r2SCAN molecular dynamics predicts that the recoil ejection of B from the surface of freestanding monolayer h-BN (θ = 25° from the outward normal, φ random over open azimuths, highest atom B with 3 B-N surface bonds, E_R = 21.0 eV, 4.06 nm² cell, T = 0 K, one trajectory) has a restoring force F acting on the recoiling B atom at 38.08 fs of 0.97 eV/Å and a restoring force F acting on the recoiling B atom at 50.62 fs of 0.37 eV/Å.